Computed values

Task: estimate the r2SCAN+U result for CrO (chromium monoxide) in #66 (T/K = 300).
Answer: median mean free path of heat carriers 98 nm, median speed of heat-carrying phonons 3.9 km/s and median phonon scattering time for heat-carrying modes 24 ps

Q: What does r2SCAN with spin–orbit coupling give for holes in Zn2GeSiN4 in #82?
A: The maximum power factor divided by relaxation time at 300 K is 53 ×10¹⁰ W/(m K² s), the maximum power factor divided by relaxation time at 600 K is 76 ×10¹⁰ W/(m K² s) and the maximum power factor divided by relaxation time at 900 K is 80 ×10¹⁰ W/(m K² s).

Q: What does r2SCAN+U give for Ba3Fe3TaSi2O14 in #150 (T/K = 300)?
A: The median mean free path of heat carriers is 25 nm, the median speed of heat-carrying phonons is 2.4 km/s and the median phonon scattering time for heat-carrying modes is 7.6 ps.

Task: estimate the r2SCAN result for CaO in P63/mmc.
Answer: rms atomic displacement of calcium per Cartesian direction at 298 K 0.071 Å and rms atomic displacement of oxygen per Cartesian direction at 298 K 0.078 Å